1. Na8Se3S in Pm-3m: DFT (r2SCAN) (remark: doubtful: it includes the strain energy of another functional's geometry) energy of mixing ΔE_mix (reference states: Na2S and Na2Se, both in space group Fm-3m) 3 meV atom⁻¹
2. ordered Na2Se0.25S0.75 in Pm-3m: DFT (r2SCAN) (remark: doubtful: it includes the strain energy of another functional's geometry) energy of mixing ΔE_mix (reference states: Na2S and Na2Se, both in space group Fm-3m) 3.153 meV atom⁻¹